DFT results

transition-state theory on ωB97M-V//r2SCAN+rVV10 predicts that the reaction [C2H2N3]* + HfCl4 → Cl* + [C2H2N3]HfCl3 at a full inhibitor layer of 1,2,4-triazole (bound by triazole + NH2* → C2H2N3* + NH3; 3.4 per nm²), less one molecule per cell, on amorphous Si3N4 with 4.3 NH2 and 4.3 NH per nm² (1.16 nm² cell, gas at 10 Pa) (remark: not checked against measurements; from a constrained structure, not a true saddle; its edge-sharing tetrahedra may be unusually reactive; one patch of a glass that a learned potential made; the slab has a lower form; with estimated vibrations) has an Arrhenius activation energy of the reaction from the adsorbed state at 250 °C of 2.31 eV, a log10 of the rate constant from the adsorbed state in s⁻¹ at 250 °C of -9.1, a log10(k_rev/s⁻¹) at 250 °C of 5.3 and a log10 γ (γ = reaction probability per collision) at 250 °C of -4.4.
transition-state theory on optB88-vdW//r2SCAN+rVV10 predicts that the reaction B2H6 → B2H5* + H* (in which further bonds part too, opening one of the surface's Si-O bonds) on amorphous SiO2 dried to 1.4 free OH per nm², with strained Si atoms exposed (1.45 nm² cell, gas at 10 Pa) (remark: r2SCAN+rVV10 missed its lab check on sticking probabilities; one patch of a glass that a learned potential made; the slab has a lower form) has an Arrhenius activation energy of the reaction from the adsorbed state at 250 °C of 0.62 eV, a log10 of the rate constant from the adsorbed state in s⁻¹ at 250 °C of 5.1 and a log10 of the forward turnover frequency in s⁻¹ at 250 °C, neglecting the reverse reaction of -0.6.